Within MACE-MPA-0 (machine-learned potential), WMoCAl (P3m1) is found to have a lowest zone-centre optic mode frequency (negative when imaginary) of 100.1 cm-1.
Within GGA-PBEsol, BAlN2 (R3m) is found to have a lowest zone-centre optic mode frequency (negative when imaginary) of 153.2 cm-1, an average lattice thermal conductivity at room temperature of 45.11 W/(m K), a lattice thermal conductivity perpendicular to the c axis at room temperature of 50.54 W/(m K) and a κ_l,avg (300 K, no isotope scattering) of 45.88 W/(m K).